Q: What does r2SCAN-D4//ωB97X-D3(BJ) give for the gas-phase dissociative electron attachment e⁻ + SiFClBrI → SiClBrI + F⁻ (remark: not checked against measurements)?
A: The Eth (thermochemical, 0 K) is 2.92 eV.

Q: What does r2SCAN+rVV10 give for the reaction W(CO)6 → WC6O6* (in which the surface's Si-N bond parts) on amorphous Si3N4 surface with 4.3 NH2 nm⁻² and 4.3 NH nm⁻² (1.16 nm² cell) (remark: one patch of a glass that a learned potential made; the slab has a lower form)?
A: The partial charge of the reacting Si atom at the transition state from Bader analysis is 3.13 e, the partial charge of the reacting N atom at the transition state from Bader analysis is -1.70 e, the partial charge of the reacting C atom at the transition state from Bader analysis is 0.91 e and the partial charge of the reacting O atom at the transition state from Bader analysis is -1.24 e.

Task: estimate the RPBE//r2SCAN+rVV10 result for the etch step (*O)Si(OH)3 + H2O(g) → *OH + Si(OH)4(g) (H2O breaking the last Si-O back bond, with a neighbouring group of the surface as the proton's relay; once the site has reacted with 2 H2O) on amorphous SiO2 with 4.1 OH per nm² (at the Si that starts bonded to O at 1.62, O at 1.63, O at 1.63 and O at 1.63 Å, whose 1.63 Å bond breaks, 1.45 nm² cell) (remark: not checked against measurements; one patch of a glass that a learned potential made; one site of one small amorphous model; the surface is metastable, as it has a lower form).
Answer: energy change on adsorption of the intact reactant (negative if bound) -0.36 eV, overall reaction energy (isolated reactants to isolated products) 0.09 eV, reaction energy from separated reactants to adsorbed products -0.05 eV and desorption energy of the gas-phase product 0.14 eV

Task: estimate the r2SCAN + transition-state theory result for interstitial H2 in low-density a-InGaZnO4 (5.24 g/cm³) (mean over sites beside voids) (remark: a learned potential made the glass; not checked against measurements).
Answer: decimal logarithm of the per-second rate of the lowest-barrier step from H2 to a metal-bonded H plus a hydroxyl group at 100 °C, charge 0 4.8, decimal logarithm of the per-second rate of the lowest-barrier step from H2 to a metal-bonded H plus a hydroxyl group at 250 °C, charge 0 6.5 and decimal logarithm of the per-second rate of the lowest-barrier step from H2 to a metal-bonded H plus a hydroxyl group at 400 °C, charge 0 7.4

Q: What does RPBE give for N at the Σ7 (321)[-111] symmetric tilt grain boundary in fcc Ir (one solute atom per 0.83 nm²) (remark: only its sign in r2SCAN was checked against measurements)?
A: The solute-induced change in the work of separation per solute atom in the Rice-Wang model, lowest-energy site on either fracture surface (negative = embrittling) is -2.21 eV.

Q: What does HSE give for the O-site F dopant in a-In2O3 (at an O site originally bonded to In at 2.10 Å, In at 2.18 Å, In at 2.21 Å, In at 2.22 Å, Fermi level at the conduction band minimum, against ½F2 and ½O2) (remark: a learned potential made the glass; not checked against measurements; one site in one model; in a larger cell the conduction band may take its electrons; includes a lasting rearrangement of the glass)?
A: The energy of formation for charge state -1 is 0.75 eV.

Task: estimate the transition-state theory on r2SCAN+rVV10 result for the reaction O-H* + HfCl4 → O-HfCl3* + HCl (first ligand exchange) on hydroxylated rutile SnO2(110) with 4.7 terminal OH and 4.7 μ-OH per nm² (1.29 nm² cell) (remark: this method missed its lab check on barriers; a higher saddle may lie on the way; a more strongly bound state lies off this path; sensitive to the slab's thickness; the products lie above the transition state).
Answer: log k (base 10, s⁻¹) referenced to the adsorbed state, T = 100 °C 3.1, log k (base 10, s⁻¹) referenced to the adsorbed state, T = 200 °C 4.9, log k (base 10, s⁻¹) referenced to the adsorbed state, T = 300 °C 6.2 and log k (base 10, s⁻¹) referenced to the adsorbed state, T = 400 °C 7.0

Task: estimate the harmonic transition-state theory on optB88-vdW//rev-vdW-DF2 result for the reaction Rh(acac)(cod)* → Rh(cyclo[CH2CH2CHCHCH2CHCHCH])(acac)* + H* on Rh(111) precovered with 0.6 acac per nm² (1.57 nm² cell, acac: acetylacetonate, cod: 1,5-cyclooctadiene) (remark: the same calculation in rev-vdW-DF2 missed its lab check on clean surfaces' barriers; may be too fast, as any rise to the separated fragments isn't counted).
Answer: log10 of the forward rate constant in s⁻¹ at 200 °C 6.3, log10 of the forward rate constant in s⁻¹ at 300 °C 7.6, log10 of the forward rate constant in s⁻¹ at 400 °C 8.4 and decadic logarithm of the reactive sticking coefficient at 300 °C in the absence of blocking by the layer 0.0